Computed values

Tersoff (force field) predicts that wurtzite GaAs (space group P6<sub>3</sub>mc, #186) (uniaxial strain ε = +3.6% along [11-20]) has an E(ε) − E(0) of 8.272 meV atom⁻¹ and a uniaxial stress (+ tensile, − compressive) of 3.150 GPa.
r²SCAN predicts that Ru<sub>2</sub>Rh (space group Cmcm, #63) (-2% (100) biaxial strain) has a cell volume per atom of 13.3 Å3/atom.
PBEsol predicts that SnSi<sub>2</sub>O<sub>6</sub> (space group C2/c, #15) (remark: without LO-TO splitting) has a maximum zone-center phonon frequency (no LO-TO splitting) of 1095 1/cm.
LDA predicts that In2Cu (space group Fm-3m) (at 20 GPa, started as I4/mmm) (remark: doubtful: it includes the strain energy of another functional's geometry) has an enthalpy with the Fm-3m phase taken as zero of -0.01 meV atom⁻¹.
PBE0@PBE gives an ultrathin sheet of As<sub>2</sub>Te<sub>3</sub> (biaxial strain ε<sub>∥</sub> = +0.8%) an EA of 3.80 eV.
r2SCAN+rVV10 predicts that an ultrathin sheet of Sn<sub>3</sub>S<sub>2</sub>Se<sub>4</sub> has a computed lowest direct bandgap of 1.161 eV.
PW91 predicts that AlB<sub>2</sub>N<sub>2</sub>P (space group P3m1, #156) has a hole effective mass (harmonic mean over directions) of 0.382 mₑ.
PET-MAD-S 1.6 (machine-learned potential) predicts that ordered Ge<sub>0.875</sub>Si<sub>0.125</sub> (space group P3m1, #156) (+1% (0001) biaxial strain) has a cell volume per atom of 22.9 Å3/atom.
PBEsol predicts that perovskite MgGeO3 (space group Pnma) (+1.5% uniaxial strain along [001]) has a lattice parameter a of 5.126 Å, a unit-cell parameter b of 7.226 Å, a unit cell dimension c of 5.037 Å, a density ρ of 5.160 g/cc, an average nearest-neighbor distance of 1.929 Å and a shortest Ge–X distance (X in the first shell) of 1.889 Å. Experiment gives unstrained MgGeO3 (ilmenite, R-3) a density of 4.97 g/cm³.
rev-vdW-DF2 predicts that Sn2SiC (space group P-6m2) has an E<sub>form</sub> of 1.36 eV/atom.
r²SCAN predicts that BaYV<sub>2</sub>O<sub>6</sub> (space group P-1, #2) has a computed k-mesh bandgap (can be wider than the actual bandgap, values under 0.1 eV given as 0) of 0.25 eV.
r²SCAN gives AgCuAl (space group C2/m, #12) a shortest Al–X distance (X in the first shell) of 2.597 Å and a first-shell Al bond distance (max.) of 2.932 Å.